Task: estimate the r²SCAN + Boltzmann transport with a constant mean free path result for lutetium monosilicide (Cmcm) (r2SCAN cell and atomic positions, with b > a > c) (remark: this method missed its lab check; so anisotropic that a polycrystal's value can lie far from the mean).
Answer: ordinary weak-field Hall coefficient at 295 K (negative if electron-like) (field along a) 0.196 ×10⁻¹⁰ m³/C, ordinary weak-field Hall coefficient at 295 K (negative if electron-like) (field along b) 0.426 ×10⁻¹⁰ m³/C, ordinary weak-field Hall coefficient at 295 K (negative if electron-like) (field along c) 1.17 ×10⁻¹⁰ m³/C and ordinary weak-field Hall coefficient at 295 K (negative if electron-like) (averaged over directions) 0.598 ×10⁻¹⁰ m³/C

Task: estimate the r²SCAN on HSE06 geometries result for an oxygen–indium divacancy in IGZO (P2/m) (Ga and Zn ordered in rows, charge 0, spin 1/2, on the In site with 6 O at a mean 2.19 Å and the O site with 3 In and 1 Zn at a mean 2.12 Å, about Cs symmetry, nucleus: Ga with 5 O at 1.87 to 2.17 Å, 4.81 Å from the atom with the most spin, mean of 2 alike).
Answer: quadrupole coupling eQVzz/h of ⁶⁹Ga 8.22 MHz and net spin on the atom (in its Voronoi cell) 0.000 electrons

Q: What does transition-state theory on optB88-vdW//r²SCAN+rVV10 (no better than guessing on published processes) give for the initial uptake of bis(ethylcyclopentadienyl)ruthenium after the inhibitor 2,2,6,6-tetramethyl-3,5-heptanedione (enol) (100 Pa; a layer with a one-molecule gap in each cell wherever it stays) on adsorbate-free Ru(0001) against non-crystalline Si3N4 with 4.3 NH2 and 4.3 NH per square nanometre (precursor gas at 10 Pa) (remark: r2SCAN+rVV10 missed its lab check on sticking probabilities; first steps on ideal surfaces, not a film's selectivity; one patch of a glass that a learned potential made; the slab has a lower form; this approach missed its lab check on selectivity; uptake on Ru(0001) is rough; uptake on Si3N4 is rough)?
A: The log10 of the uptake rate on Ru(0001) over that on Si3N4 (250 °C) is 20.9 and the log10 of the uptake rate on Ru(0001) over that on Si3N4 (350 °C) is 17.1.

Task: estimate the r2SCAN result for W in an interstitial position in ordered Hf0.5Zr0.5O2 (Cmmm).
Answer: distance from the W atom to its nearest neighbour, O (charge -4) 2.15 Å